- Hf1 N5 Ti5 in P$\bar{1}$, oxygen-on-nitrogen substitution (site 1 of 3), substitution level 1/15: HSE06 density of states within about 0.4 eV of the Fermi energy 0.364 states/eV per atom
- C1 Ge9 Si2 in P3m1, tin-on-silicon substitution (site 2 of 2), substitution level 1/6: GGA-PBEsol density of states within about 0.4 eV of the Fermi energy 0.127 states/eV per atom
- Ge1 Nb3 Si2 Ti3 in P$\bar{6}$2m: r²SCAN density of states within about 0.4 eV of the Fermi energy 0.736 states/eV per atom, G$_H$ 90.26 GPa, Young's modulus (Voigt–Reuss–Hill average) 230.9 GPa, elastic stiffness coefficient c$_{11}$ 292.3 GPa, elastic stiffness coefficient c$_{12}$ 108.2 GPa, elastic stiffness coefficient c$_{13}$ 129.4 GPa
- B2 TiCo in Pm-3m, Sb substituting for Ti, 1 in 16: GGA-PBEsol density of states within about 0.4 eV of the Fermi energy 1.127 states/eV per atom, spin polarization P close to the Fermi level 8.85 %, net magnetic moment of the simulation cell (spin only) 12.26 μ_B, largest local spin magnetic moment μ$_{spin}$ 0.882 μ_B
- spinel Lu$_2$FeS$_4$: WC density of states within about 0.4 eV of the Fermi energy 0.477 states/eV per atom, spin polarization P close to the Fermi level -97.91 %, largest local spin magnetic moment μ$_{spin}$ 3.300 μ_B
- C5 Hf2 Mo1 Ti2 in R$\bar{3}$m: vdW-DF3-opt1 density of states within about 0.4 eV of the Fermi energy 0.253 states/eV per atom
- Ge2 In1 La2 in P4/mbm: r²SCAN density of states within about 0.4 eV of the Fermi energy 0.436 states/eV per atom
- C7 Nb2 Ta5 in R$\bar{3}$m, vanadium-on-tantalum substitution (site 2 of 3), dopant: V, 6.67%: HSE06 density of states within about 0.4 eV of the Fermi energy 0.280 states/eV per atom
- Au1 Sr4 Zn3 in Pmm2, palladium-on-gold substitution, substitution level 1/4: HSE06 density of states within about 0.4 eV of the Fermi energy 0.643 states/eV per atom
- Ag1 Ge2 La2 Pd1 in P$\bar{6}$m2, neutral interstitial nitrogen, periodic cell with 24 atoms: HSE06 density of states within about 0.4 eV of the Fermi energy 0.422 states/eV per atom
- Al5 Rh1 in I4/mcm: r2SCAN+SOC density of states within about 0.4 eV of the Fermi energy 0.289 states/eV per atom
- La2 P2 Pd5 in P4/mmm, neutral interstitial carbon, periodic cell with 36 atoms: GGA-PBEsol density of states within about 0.4 eV of the Fermi energy 0.351 states/eV per atom
- ZrTiN2 in P3m1: r²SCAN density of states within about 0.4 eV of the Fermi energy 0.362 states/eV per atom
- Al1 Ca2 Ge4 Pt3 in P$\bar{4}$m2, neutral calcium vacancy defect, periodic cell with 30 atoms: LDA density of states within about 0.4 eV of the Fermi energy 0.458 states/eV per atom
- Hf4 In2 N7 Sc1 in C2/m, neutral indium vacancy defect, periodic cell with 28 atoms: r²SCAN density of states within about 0.4 eV of the Fermi energy 0.199 states/eV per atom
- Ir1 Ta2 W2 in I4/mmm: LDA density of states within about 0.4 eV of the Fermi energy 0.802 states/eV per atom